Simulation summary

We ran LAK on r2SCAN geometries on an O atom (neighbours Ga at 1.83 Å (which has 4 O), Zn at 1.91 Å (3 O), In at 2.03 Å (3 O); 2.98 Å from the defect) at an O vacancy holding one H (charge 0; as H on metal; the missing O was bonded to 3 In and 1 Zn; nearest metals In at 2.1 Å, Zn at 2.3 Å, In at 2.5 Å, In at 2.8 Å and Ga at 3.0 Å) in amorphous form of InGaZnO4 (remark: a learned potential made the glass; this form is never the stable one in HSE06) and found that its s-orbital spin population in the atom's PAW sphere is 0.004 electrons and its p-orbital spin population in the atom's PAW sphere is 0.061 electrons.